Computed values

Ru₃PtGa₄ (space group R3̄m, #166), neutral Pt-site vacancy (VPt), 32-atom supercell, elemental reference states
functional: PET-MAD-S 1.6 (machine-learned potential)
formation energy E_f: 2.04 eV

Ru₇B₃ (space group P6₃mc, #186), O-for-B substitution (OB), 1 out of 12
functional: MACE-MPA-0 (machine-learned potential)
substitution energy E_sub: 1.46 eV

Zr2Ti3Si4 (space group P21/c), (010) surface, 6.8 Å film
functional: TM
electronic density of states near the Fermi level (within about 0.2 eV): 0.911 states/eV per atom

CaS₂O₆, Sc-for-Ca substitution (ScCa) in a sheet, 1 out of 4
functional: SevenNet-0 (machine-learned potential)
substitution energy E_sub: -0.53 eV